Simulation summary

With DFT (r2SCAN), we obtain for the (10$\bar{1}$1) surface of Ta$_5$Ni$_8$ [No. 166] (4.1 Å slab) a density of electronic states g(E) within roughly 0.2 eV on either side of the Fermi level of 1.161 states/eV per atom.

Calculations on the (10-10) surface of ScAuIn [P63/mmc] (16.5 Å film) with hybrid DFT (HSE06) yield a density of electronic states g(E) within roughly 0.2 eV on either side of the Fermi level of 0.477 states/eV per atom.

Calculations on the (10-10) surface of Mg2Ag3In [P-3m1] (4.1 Å film) with hybrid DFT (HSE06) yield a density of electronic states g(E) within roughly 0.2 eV on either side of the Fermi level of 0.320 states/eV per atom.

With hybrid DFT (HSE06), we obtain for the (11$\bar{2}$0) surface of CoPdNi$_2$ [No. 160] (5.1 Å slab) (remark: doubtful: the run may have ended in a false, metastable or unconverged electronic or spin state) a density of electronic states g(E) within roughly 0.2 eV on either side of the Fermi level of 0.173 states/eV per atom, a spin polarization near E$_F$ of 14.56 % and a max. atomic spin moment m$_s$ of 2.163 μB.

Calculations on the (110) surface of RuPdGa$_2$ [No. 225] (6.4 Å slab) with HSEsol (remark: doubtful) yield a density of electronic states g(E) within roughly 0.2 eV on either side of the Fermi level of 0.350 states/eV per atom.

With DFT (PBEsol), we obtain for YbZnSn [No. 186] (remark: doubtful) a density of electronic states g(E) within roughly 0.2 eV on either side of the Fermi level of 2.060 states/eV per atom.

Calculations on BaIr [No. 166] with DFT (r2SCAN) yield a density of electronic states g(E) within roughly 0.2 eV on either side of the Fermi level of 0.769 states/eV per atom, a mean carrier speed at the Fermi energy of 3.319 10⁵ m/s, a spin polarization near E$_F$ of -41.20 % and a max. atomic spin moment m$_s$ of 0.488 μB.

With DFT (r2SCAN), we obtain for the (001) surface of V2MoO6 [P42/mnm] (16.5 Å film) a density of electronic states g(E) within roughly 0.2 eV on either side of the Fermi level of 0.272 states/eV per atom and a spin polarization near E$_F$ of 99.87 %.

With DFT (r2SCAN), we obtain for the (001) surface of elemental selenium [No. 63] (11.3 Å slab) (remark: doubtful) a density of electronic states g(E) within roughly 0.2 eV on either side of the Fermi level of 0.304 states/eV per atom.

Calculations on a nanosheet of OsO$_2$Cl$_2$ [No. 139] (2-layer-thick film) with rVV10 (remark: doubtful) yield a density of electronic states g(E) within roughly 0.2 eV on either side of the Fermi level of 0.960 states/eV per atom.

With DFT (r2SCAN), we obtain for the (11$\bar{2}$0) surface of CoCu$_5$Sn$_6$ [No. 148] (3.5 Å slab) (remark: doubtful) a density of electronic states g(E) within roughly 0.2 eV on either side of the Fermi level of 0.456 states/eV per atom.

Calculations on the (101) surface of ScV2 [I4/mmm] (9.0 Å film) with MS1 yield a density of electronic states g(E) within roughly 0.2 eV on either side of the Fermi level of 1.055 states/eV per atom.

With DFT (PBEsol), we obtain for ZrRhAu [No. 107] a density of electronic states g(E) within roughly 0.2 eV on either side of the Fermi level of 0.649 states/eV per atom, a mean carrier speed at the Fermi energy of 2.962 10⁵ m/s, a second-order elastic constant C$_{11}$ of 193.7 GPa, a second-order elastic constant C$_{12}$ of 208.1 GPa, a second-order elastic constant C$_{13}$ of 134.2 GPa and a second-order elastic constant C$_{33}$ of 263.6 GPa.

Calculations on MgY$_4$In$_3$ [No. 139] with DFT (r2SCAN) yield a density of electronic states g(E) within roughly 0.2 eV on either side of the Fermi level of 0.569 states/eV per atom.

Calculations on the (110) surface of LaYCu$_2$ [No. 225] (9.9 Å slab) with DFT (PBEsol) yield a density of electronic states g(E) within roughly 0.2 eV on either side of the Fermi level of 0.906 states/eV per atom.

Calculations on the (101) surface of Ag$_3$Cu$_2$ [No. 129] (11.2 Å slab) with DFT (r2SCAN) yield a density of electronic states g(E) within roughly 0.2 eV on either side of the Fermi level of 0.274 states/eV per atom.

With HSE12s, we obtain for the (110) surface of Zr$_5$Ru$_4$Ni [No. 123] (4.5 Å slab) (remark: doubtful) a density of electronic states g(E) within roughly 0.2 eV on either side of the Fermi level of 0.535 states/eV per atom.

With DFT (PBEsol), we obtain for the (010) surface of PdNiAu$_2$Sn$_6$ [No. 14] (12.8 Å slab) a density of electronic states g(E) within roughly 0.2 eV on either side of the Fermi level of 0.448 states/eV per atom.

Calculations on the (001) surface of TiGa [No. 141] (9.6 Å slab) with DFT-LDA yield a density of electronic states g(E) within roughly 0.2 eV on either side of the Fermi level of 0.809 states/eV per atom.

Calculations on the (100) surface of Zr$_4$NiGe [No. 97] (13.0 Å slab) with DFT-LDA yield a density of electronic states g(E) within roughly 0.2 eV on either side of the Fermi level of 1.243 states/eV per atom.

Calculations on RaCd$_2$Sb$_2$ [No. 164] with r²SCAN+SOC yield a density of electronic states g(E) within roughly 0.2 eV on either side of the Fermi level of 0.020 states/eV per atom.

With DFT (r2SCAN), we obtain for the (10$\bar{1}$0) surface of La$_6$In$_2$Sb [No. 189] (22.6 Å slab) a density of electronic states g(E) within roughly 0.2 eV on either side of the Fermi level of 1.355 states/eV per atom.

With DFT (PBEsol), we obtain for the (001) surface of VCr$_2$Pt$_8$ [No. 71] (17.3 Å slab) a density of electronic states g(E) within roughly 0.2 eV on either side of the Fermi level of 0.867 states/eV per atom, a spin polarization near E$_F$ of 34.16 % and a max. atomic spin moment m$_s$ of 2.768 μB.

With DFT-LDA, we obtain for the (10$\bar{1}$0) surface of MgYAu$_2$ [No. 194] (12.0 Å slab) (remark: doubtful) a density of electronic states g(E) within roughly 0.2 eV on either side of the Fermi level of 0.569 states/eV per atom.

Calculations on Pd$_2$Ni$_6$N [No. 225] with DFT (r2SCAN) yield a density of electronic states g(E) within roughly 0.2 eV on either side of the Fermi level of 1.264 states/eV per atom.

Calculations on the (100) surface of Zr$_6$MoAg [No. 12] (9.3 Å slab) with DFT (PBEsol) yield a density of electronic states g(E) within roughly 0.2 eV on either side of the Fermi level of 1.032 states/eV per atom.

Calculations on AuCu [No. 166] with BLYP yield a density of electronic states g(E) within roughly 0.2 eV on either side of the Fermi level of 0.291 states/eV per atom and a mean carrier speed at the Fermi energy of 11.87 10⁵ m/s.

Calculations on the (010) surface of La3SnSb2 [Immm] (9.7 Å film) with r²SCAN+SOC yield a density of electronic states g(E) within roughly 0.2 eV on either side of the Fermi level of 0.575 states/eV per atom.

With DFT (PBEsol), we obtain for the (110) surface of AuSnBi [No. 216] (7.2 Å slab) a density of electronic states g(E) within roughly 0.2 eV on either side of the Fermi level of 0.342 states/eV per atom.

With DFT (PBEsol), we obtain for the (11$\bar{2}$0) surface of Mn$_3$Co$_3$Si$_2$ [No. 160] (7.9 Å slab) (remark: doubtful: the cells may be in different spin or electronic states, so their differences needn't come from the stated change) a density of electronic states g(E) within roughly 0.2 eV on either side of the Fermi level of 0.704 states/eV per atom, a spin polarization near E$_F$ of 34.81 % and a max. atomic spin moment m$_s$ of 3.215 μB.

Calculations on Y$_3$Al [No. 221] with SCAN+rVV10 yield a density of electronic states g(E) within roughly 0.2 eV on either side of the Fermi level of 1.180 states/eV per atom and a mean carrier speed at the Fermi energy of 3.106 10⁵ m/s.

With hybrid DFT (HSE06), we obtain for the (010) surface of Sc$_2$PdCuAl$_4$ [No. 38] (10.3 Å slab) a density of electronic states g(E) within roughly 0.2 eV on either side of the Fermi level of 0.307 states/eV per atom.